{"compound": "wurtzite AlN co-doped with Mg (12.5% of cation sites) and Zr (12.5% of cation sites)", "system": "fully relaxed, single Al36Mg6Zr6N48 SQS", "method": "PBEsol", "basal-plane static dielectric constant at fixed strain": 9.58, "clamped static relative permittivity along the c axis": 13.79}
{"compound": "CH3CFCH3 + H⁻ channel of DEA to gaseous CH3CHFCH3", "system": "parent molecule: 2-fluoropropane", "method": "ωB97M-V//ωB97X-D3(BJ)", "remark": "not checked against measurements", "thermochemical threshold at 0 K [eV]": 3.36}
{"compound": "monoclinic (P21/c) ZrO2 with Gd on 6.25% of the cation sites and Nb on 6.25% of the cation sites", "system": "stress-free, one quasi-random Zr28Gd2Nb2O64 cell", "method": "r2SCAN+rVV10", "mean Gd charge state from Bader partitioning, positive for electron loss [e]": 2.19, "mean Zr charge state from Bader partitioning, positive for electron loss [e]": 2.68, "mean Nb charge state from Bader partitioning, positive for electron loss [e]": 2.88, "mean O charge state from Bader partitioning, positive for electron loss [e]": -1.33}
{"compound": "reaction Al(dmap)Cl2* → AlCl2* + dmap* on Al-terminated θ-CuAl2(001)", "system": "dmap: 1-dimethylamino-2-propoxide", "method": "rev-vdW-DF2", "breaking Al-O bond distance at the TS [Å]": 3.61, "absolute value of the transition-state imaginary frequency, frozen slab [cm-1]": 92, "q_ads(TS), net Bader charge [e]": -1.21, "ΔZPE‡ (forward) [eV]": -0.09}
{"compound": "bare TiN(100)", "system": "reaction PhSH → SPh* + H* (by S-H scission, with the H going to the surface's N; PhSH = benzenethiol), 1.16 nm² cell, gas at 10 Pa", "method": "transition-state theory on optB88-vdW//r2SCAN+rVV10", "remark": "r2SCAN+rVV10 missed its lab check on sticking probabilities", "log10(k/s⁻¹) from the adsorbed state at 250 °C": 11.1}
{"compound": "gas-phase dissociation BMeEt → BMe + C2H5", "method": "B2GP-PLYP-D3(BJ)//ωB97X-D3(BJ)", "remark": "not checked against measurements", "BDE(0 K) [eV]": 3.09}
{"compound": "the gas-phase dissociation SiMe(OH)2⁺ → SiMe(OH) + OH⁺", "method": "ωB97M-V//ωB97X-D3(BJ)", "remark": "not checked against measurements", "ΔE of dissociation at 0 K [eV]": 10.56}
{"compound": "V_O near the a-HfO2/a-In3GaZn2O8 interface", "system": "0.5 Å into the amorphous In3GaZn2O8 from interface 2, total charge +1, reaction: H in the O vacancy → the vacancy + H on a nearby anion", "method": "HISS + transition-state theory with a kT/h prefactor", "remark": "one path at one site in one model; the products have a lower arrangement; not checked against measurements", "decadic logarithm of the ZPVE-corrected rate constant of the reverse reaction in s⁻¹ at 125 °C": 8.1, "decadic logarithm of the ZPVE-corrected rate constant of the reverse reaction in s⁻¹ at 400 °C": 10.3}